| Formula | Symmetry | Case | Method | Result |
|---|---|---|---|---|
| KLi2Br3 | Immm | - | HSE06 | calculated least direct gap 5.54 eV; calculated band gap with spin-orbit coupling 5.47 eV |
| Sc2PtSi3 | Fmmm | - | r2SCAN | volume 17 Å³/atom |
| Sc3Mg | Immm | - | r2SCAN | net moment 0.0 μB/atom |
| InNiCe | P$\bar{6}$2m, No. 189 | - | r2SCAN | energy of formation -0.5 eV/atom |
| RbWOBr4 | C2/m | - | r2SCAN+U+rVV10 | Neel temperature 4.7 K; mean field temperature 18 K; Curie Weiss temperature 15 K; magnon bandwidth 18 meV; fastest magnon speed 1.6 km/s |
| GaRu$_{4}$V$_{3}$ | Pmmm, No. 47 | - | r2SCAN | electrons per atom (filled shells, V 3d) 3.7; band centre from the Fermi level (filled shells, V 3d) -2.87 eV; electrons per atom (filled shells, Ru 4d) 7.3; band centre from the Fermi level (filled shells, Ru 4d) -3.41 eV; electrons per atom (filled shells, Ga 4s) 1.0; band centre from the Fermi level (filled shells, Ga 4s) -8.05 eV |
| AlAuAg | Cmcm, No. 63 | - | r2SCAN | absorption of a small sphere in water (400 to 700 nm) 14 μm²/μm³; absorption of a small sphere in water (700 to 1350 nm) 3.8 μm²/μm³ |
| Ru$_{2}$Y$_{7}$Te$_{2}$ | Imm2, No. 44 | 99Ru Mössbauer spectroscopy | r2SCAN | isomer shift against Ru metal (Ru) 0.16 mm/s; quadrupole coupling (Ru) 0.57 mm/s; field gradient Vzz (Ru) 7.39 ×10²¹ V/m²; field gradient's asymmetry (Ru) 0.99 |
| Y3RuSn3 | C2/m | - | r2SCAN | mean Bader charge (Y) 1.59 e; mean Bader charge (Ru) -1.43 e; mean Bader charge (Sn) -1.12 e |
| Ba2InAsSe5 | Cmc21 | - | r2SCAN+rVV10 | gap slope with pressure 14.5 meV/GPa; calculated gap slope with log volume -0.62 eV; calculated least direct gap slope with log volume -0.25 eV; hydrostatic bulk modulus 42.7 GPa |
| ZnAs | P$\bar{1}$, No. 2 | - | r2SCAN | bulk modulus 58 GPa |
| YNiGe2 | Immm | - | r2SCAN | resistivity times mean free path along worst axis 29.0 ×10⁻¹⁶ Ω m² |
| PtNi$_{3}$ | P6$_{3}$/mmc, No. 194 | - | r2SCAN | mean Bader charge (Ni) 0.23 e; mean Bader charge (Pt) -0.70 e |
| U$_{3}$ScCs$_{2}$O$_{12}$ | R$\bar{3}$m, No. 166 | - | r2SCAN | nearest neighbours (U–O) 1.95 Å; nearest neighbours (Sc–O) 2.09 Å; nearest neighbours (Cs–O) 3.40 Å |
| CeS$_{2}$Br$_{2}$ | C2/m, No. 12 | - | r2SCAN+rVV10 | elastic constant (C44) 6.9 GPa; elastic constant (C55) 3.4 GPa; elastic constant (C66) 13.5 GPa; elastic constant (C15) -1.1 GPa; elastic constant (C25) -0.9 GPa; elastic constant (C35) -1.3 GPa |
| CeSrK$_{2}$Te$_{4}$ | P2/m, No. 10 | - | r2SCAN+rVV10 | electron mass (along b) 11 m_e |
| U2PtSi2 | C2/m | - | r2SCAN | states at the Fermi level per eV per atom of its element (U 6d) 0.26; states at the Fermi level per eV per atom of its element (U 5f) 1.43; states at the Fermi level per eV per atom of its element (Pt 5d) 0.17; states at the Fermi level per eV per atom of its element (Si 3p) 0.19 |
| NiAgTe | P4/nmm, No. 129 | - | r2SCAN | electrons per atom (filled shells, Ag 4d) 9.8; band centre from the Fermi level (filled shells, Ag 4d) -4.83 eV; electrons per atom (filled shells, Ni 3d) 9.0; band centre from the Fermi level (filled shells, Ni 3d) -1.58 eV; electrons per atom (filled shells, Te 5s) 1.8; band centre from the Fermi level (filled shells, Te 5s) -12.49 eV |
| NbRbTeO$_{6}$ | Imma, No. 74 | - | r2SCAN | calculated least direct gap 3.34 eV; calculated band gap with spin-orbit coupling 3.09 eV |
| AlAuLa$_{4}$ | P2$_{1}$/m, No. 11 | - | r2SCAN | energy of formation -0.4 eV/atom |
| InMnF$_{4}$ | P$\bar{1}$, No. 2 | - | r2SCAN+U | bulk modulus 94 GPa |
| Bi$_{2}$ZnCa$_{2}$ | Cmc2$_{1}$, No. 36 | - | r2SCAN+rVV10 | gap slope with pressure -160 meV/GPa; calculated gap slope with log volume 5.19 eV; calculated least direct gap slope with log volume 0.61 eV; hydrostatic bulk modulus 32.5 GPa |
| C$_{18}$H$_{24}$F$_{12}$N$_{8}$NiP$_{2}$ | P$\bar{1}$, No. 2 | - | r2SCAN+rVV10 | electron mass (at 3° from a) 1.6 m_e; electron mass (at 17° from the normal to the ac plane) 5.0 m_e; electron mass (at 17° from [1−1−1]) 16 m_e |
| Bi2CuO4 | I4cm | - | r2SCAN+U | quadrupole coupling size (Cu) 21.9 MHz; highest NQR line (Cu) 11.0 MHz; field gradient Vzz (O) -6.27 ×10²¹ V/m²; field gradient's asymmetry (O) 0.18; quadrupole coupling size (O) 3.88 MHz; highest NQR line (O) 1.16 MHz |